Calculated properties

a-Ga-Zn-O (cation ratio Ga:Zn = 1:1), O atom (neighbours Zn at 1.82 Å (which has 3 O), Zn at 1.86 Å (4 O), Zn at 1.97 Å (4 O); 3.28 Å from the defect) at an O vacancy (charge 0; the missing O was bonded to 2 Ga and 2 Zn; nearest metals Ga at 1.4 Å, Ga at 1.6 Å, Zn at 2.3 Å, Zn at 2.8 Å and Zn at 2.9 Å), 1 eV broadening, energy scale calibrated to ZnO's measured peak / LAK with a full core hole on r²SCAN geometries (remark: not checked against measurements; a learned potential made the glass) / peak cross-section of the O K-edge absorption (1st of 2 peaks) 0.81 Mb / peak cross-section of the O K-edge absorption (2nd of 2 peaks) 0.46 Mb
amorphous Ga-Zn oxide (Ga:Zn = 1:2), O atom (neighbours Ga at 1.80 Å (which has 4 O), Ga at 1.83 Å (4 O), Zn at 1.96 Å (4 O)), defect-free, quenched sample 7, 1 eV broadening, energy scale calibrated to ZnO's measured peak / r²SCAN with half a core hole (remark: not checked against measurements; a learned potential made the glass) / peak cross-section of the O K-edge absorption (1st of 2 peaks) 1.38 Mb / peak cross-section of the O K-edge absorption (2nd of 2 peaks) 0.58 Mb
amorphous In2O3, O atom (neighbours In at 2.10 Å (which has 6 O), In at 2.24 Å (6 O), In at 2.31 Å (6 O), In at 2.31 Å (6 O)), defect-free, quenched sample 5, 1 eV broadening, energy scale calibrated to ZnO's measured peak / r²SCAN with a full core hole (remark: not checked against measurements; a learned potential made the glass) / peak cross-section of the O K-edge absorption (1st of 2 peaks) 1.15 Mb / peak cross-section of the O K-edge absorption (2nd of 2 peaks) 0.74 Mb
a-In-Ga-O (cation ratio In:Ga = 1:5), O atom (neighbours Ga at 1.83 Å (which has 5 O), Ga at 1.92 Å (5 O), In at 2.16 Å (6 O)), defect-free, quenched sample 4, 1 eV broadening, energy scale calibrated to ZnO's measured peak / LAK with a full core hole on r²SCAN geometries (remark: not checked against measurements; a learned potential made the glass) / peak cross-section of the O K-edge absorption (1st of 2 peaks) 1.28 Mb / peak cross-section of the O K-edge absorption (2nd of 2 peaks) 0.73 Mb
a-InGaZnO (In:Ga:Zn = 3:2:1), O atom (neighbours Ga at 1.82 Å (which has 4 O), In at 2.13 Å (6 O), In at 2.19 Å (6 O); 3.36 Å from the defect) at an O vacancy (charge +2; the missing O was bonded to 1 In and 2 Ga; nearest metals In at 2.3 Å, Ga at 2.3 Å, Ga at 2.4 Å, In at 2.9 Å and In at 3.4 Å), 1 eV broadening, energy scale calibrated to ZnO's measured peak / r²SCAN with half a core hole (remark: not checked against measurements; a learned potential made the glass; includes a lasting rearrangement of the glass) / peak cross-section of the O K-edge absorption (1st of 5 peaks) 1.06 Mb / peak cross-section of the O K-edge absorption (2nd of 5 peaks) 1.10 Mb / peak cross-section of the O K-edge absorption (3rd of 5 peaks) 1.08 Mb / peak cross-section of the O K-edge absorption (4th of 5 peaks) 0.56 Mb / peak cross-section of the O K-edge absorption (5th of 5 peaks) 0.42 Mb
a-InGaZnO4 (cooling rate 3 K/ps), O atom (of a hydroxyl; neighbours Ga at 1.85 Å (which has 4 O), Ga at 2.14 Å (5 O); H at 0.992 Å; 0.99 Å from the defect) at interstitial H (charge +1; as a hydroxyl; nearest metals Ga at 2.3 Å, Ga at 2.6 Å, In at 2.8 Å, In at 3.1 Å and In at 3.1 Å), 1 eV broadening, energy scale calibrated to ZnO's measured peak / r²SCAN with a full core hole (remark: not checked against measurements; a learned potential made the glass) / peak cross-section of the O K-edge absorption (1st of 2 peaks) 1.28 Mb / peak cross-section of the O K-edge absorption (2nd of 2 peaks) 1.21 Mb
a-In-Ga-O (cation ratio In:Ga = 1:2), O atom (neighbours Ga at 1.86 Å (which has 4 O), Ga at 1.96 Å (5 O), Ga at 2.17 Å (5 O), In at 2.28 Å (7 O)), defect-free, quenched sample 1, 1 eV broadening, energy scale calibrated to ZnO's measured peak / r²SCAN with a full core hole (remark: not checked against measurements; a learned potential made the glass) / peak cross-section of the O K-edge absorption (1st of 4 peaks) 1.06 Mb / peak cross-section of the O K-edge absorption (2nd of 4 peaks) 1.03 Mb / peak cross-section of the O K-edge absorption (3rd of 4 peaks) 0.79 Mb / peak cross-section of the O K-edge absorption (4th of 4 peaks) 0.47 Mb
amorphous In-Ga oxide (In:Ga = 3:1), O atom (neighbours In at 2.07 Å (which has 6 O), In at 2.09 Å (6 O), In at 2.19 Å (6 O)), defect-free, quenched sample 8, 1 eV broadening, energy scale calibrated to ZnO's measured peak / r²SCAN with half a core hole (remark: not checked against measurements; a learned potential made the glass) / peak cross-section of the O K-edge absorption (1st of 4 peaks) 0.95 Mb / peak cross-section of the O K-edge absorption (2nd of 4 peaks) 0.81 Mb / peak cross-section of the O K-edge absorption (3rd of 4 peaks) 0.49 Mb / peak cross-section of the O K-edge absorption (4th of 4 peaks) 0.46 Mb
a-InGaZnO (In:Ga:Zn = 1:4:1), O atom (neighbours Ga at 1.86 Å (which has 4 O), Ga at 1.97 Å (5 O), In at 2.06 Å (5 O)), defect-free, quenched sample 3, 1 eV broadening, energy scale calibrated to ZnO's measured peak / r²SCAN with half a core hole (remark: not checked against measurements; a learned potential made the glass) / peak cross-section of the O K-edge absorption (the only peak) 1.20 Mb
a-In-Zn-O (cation ratio In:Zn = 5:1), O atom (of a hydroxyl; neighbours Zn at 2.04 Å (which has 4 O), In at 2.20 Å (6 O), Zn at 2.25 Å (4 O); H at 0.965 Å; 0.97 Å from the defect) at interstitial H (charge +1; as a hydroxyl; nearest metals Zn at 2.6 Å, In at 2.7 Å, Zn at 2.8 Å, In at 2.9 Å and In at 3.2 Å), 1 eV broadening, energy scale calibrated to ZnO's measured peak / LAK with a full core hole on r²SCAN geometries (remark: not checked against measurements; a learned potential made the glass) / peak cross-section of the O K-edge absorption (1st of 3 peaks) 1.43 Mb / peak cross-section of the O K-edge absorption (2nd of 3 peaks) 0.83 Mb / peak cross-section of the O K-edge absorption (3rd of 3 peaks) 0.44 Mb
a-In-Zn-O (cation ratio In:Zn = 1:3), O atom (neighbours Zn at 1.94 Å (which has 3 O), Zn at 2.01 Å (4 O), Zn at 2.02 Å (4 O), Zn at 2.15 Å (4 O); 1.52 Å from the defect) at an O vacancy (charge +2; the missing O was bonded to 4 Zn; nearest metals Zn at 1.8 Å, Zn at 1.9 Å, Zn at 2.0 Å, Zn at 2.1 Å and Zn at 3.0 Å), 1 eV broadening, energy scale calibrated to ZnO's measured peak / r²SCAN with a full core hole (remark: not checked against measurements; a learned potential made the glass) / peak cross-section of the O K-edge absorption (1st of 3 peaks) 1.06 Mb / peak cross-section of the O K-edge absorption (2nd of 3 peaks) 0.85 Mb / peak cross-section of the O K-edge absorption (3rd of 3 peaks) 0.54 Mb
a-InGaZnO (In:Ga:Zn = 10:1:1), O atom (neighbours In at 2.08 Å (which has 3 O), In at 2.12 Å (5 O), In at 2.26 Å (5 O), In at 2.52 Å (6 O); 2.87 Å from the defect) at an O vacancy (charge 0; the missing O was bonded to 4 In; nearest metals In at 1.4 Å, In at 2.1 Å, In at 2.2 Å, In at 2.5 Å and In at 3.8 Å), 1 eV broadening, energy scale calibrated to ZnO's measured peak / r²SCAN with half a core hole (remark: not checked against measurements; a learned potential made the glass; it may ionize in a larger cell) / peak cross-section of the O K-edge absorption (1st of 3 peaks) 0.78 Mb / peak cross-section of the O K-edge absorption (2nd of 3 peaks) 1.17 Mb / peak cross-section of the O K-edge absorption (3rd of 3 peaks) 0.87 Mb